DFT results

Task: estimate the DFT-PBEsol result for GaSiIO6 (space group P312).
Answer: computed direct band gap 1.704 eV